Zr2Te3I [P63mc] was studied in r2SCAN+rVV10, where its largest atomic magnetic moment equals 0.47 Bohr magnetons, its μ_0M_s equals 0.06 T, its magnitude of the spin polarisation P at the Fermi energy equals 7 % and its energy gain of the FM state over the most stable alternative spin configuration equals -0.1 meV per magnetic atom. Within r²SCAN, Na2MnSnSe4 [I-4] is found to have a largest atomic magnetic moment of 4.28 Bohr magnetons, a μ_0M_s of 0.00 T and an energy gain of the FM state over the most stable alternative spin configuration of -8 meV per magnetic atom. Within HSE06+D3, GdBrCl [R3m] is found to have a largest atomic magnetic moment of 7.29 Bohr magnetons, a μ_0M_s of 1.16 T and an energy gain of the FM state over the most stable alternative spin configuration of 0.0 meV per magnetic atom. Mn9Be5Si13 [I4mm] was studied in r²SCAN (remark: the magnetic order is undecided), where its largest atomic magnetic moment equals 0.12 Bohr magnetons. MgFeSn4 [I422] was studied in GGA-PBEsol, where its largest atomic magnetic moment equals 2.11 Bohr magnetons, its μ_0M_s equals 0.17 T, its magnitude of the spin polarisation P at the Fermi energy equals 19 % and its energy gain of the FM state over the most stable alternative spin configuration equals 39 meV per magnetic atom. Within r²SCAN, GdPd6Pb [Fm-3m] (remark: the magnetic order is undecided) is found to have a largest atomic magnetic moment of 7.03 Bohr magnetons, a μ_0M_s of 0.62 T, a magnitude of the spin polarisation P at the Fermi energy of 4 % and an energy gain of the FM state over the most stable alternative spin configuration of 2 meV per magnetic atom. CeSc4GaAl4 [R-3m] was studied in r²SCAN, where its largest atomic magnetic moment equals 0.82 Bohr magnetons, its μ_0M_s equals 0.00 T, its magnitude of the spin polarisation P at the Fermi energy equals 0.0 % and its energy gain of the FM state over the most stable alternative spin configuration equals -6 meV per magnetic atom. FeVO3 [Cmcm] was studied in r2SCAN+U, where its largest atomic magnetic moment equals 3.29 Bohr magnetons, its μ_0M_s equals 0.81 T and its energy gain of the FM state over the most stable alternative spin configuration equals 5 meV per magnetic atom. When FeVO3 (phase not stated) is measured, the saturation moment per atom is 0.03 μB (4.2 K, at 11 kG, weak net moment, vibrating coil magnetometer). Within r²SCAN, full-Heusler Co2TiGa is found to have a largest atomic magnetic moment of 1.17 Bohr magnetons, a μ_0M_s of 0.00 T, a magnitude of the spin polarisation P at the Fermi energy of 0.0 % and an energy gain of the FM state over the most stable alternative spin configuration of -40.9 meV per magnetic atom. Experimentally, Co2TiGa (Fm-3m) has a saturation moment per atom of 0.188 μB (L2_1). Within r2SCAN+U, Cr2Si5O12 [C222] is found to have a largest atomic magnetic moment of 3.01 Bohr magnetons, a μ_0M_s of 0.00 T and an energy gain of the FM state over the most stable alternative spin configuration of -49 meV per magnetic atom. Within r²SCAN, EuMoO4 [I41/a] is found to have a largest atomic magnetic moment of 6.57 Bohr magnetons, a μ_0M_s of 0.98 T, a magnitude of the spin polarisation P at the Fermi energy of 100 % and an energy gain of the FM state over the most stable alternative spin configuration of 15 meV per magnetic atom. Within r²SCAN, RuIrF6 [R-3] is found to have a largest atomic magnetic moment of 0.62 Bohr magnetons, a μ_0M_s of 0.12 T and an energy gain of the FM state over the most stable alternative spin configuration of 0.0 meV per magnetic atom. Within r2SCAN+U, Na4Fe3O8 [P212121] is found to have a largest atomic magnetic moment of 3.35 Bohr magnetons, a μ_0M_s of 0.00 T and an energy gain of the FM state over the most stable alternative spin configuration of -17 meV per magnetic atom. SrCr2O4 [Pmmn] was studied in r2SCAN+rVV10, where its largest atomic magnetic moment equals 2.37 Bohr magnetons, its μ_0M_s equals 0.00 T and its energy gain of the FM state over the most stable alternative spin configuration equals -50 meV per magnetic atom. Within r²SCAN, EuMg3SiN4 [I41/a] (remark: the magnetic order is undecided) is found to have a largest atomic magnetic moment of 6.77 Bohr magnetons and a μ_0M_s of 0.73 T. Within r2SCAN+rVV10, Gd5CuBi3 [P63/mcm] is found to have a largest atomic magnetic moment of 7.64 Bohr magnetons, a μ_0M_s of 1.90 T, a magnitude of the spin polarisation P at the Fermi energy of 64 % and an energy gain of the FM state over the most stable alternative spin configuration of 88 meV per magnetic atom.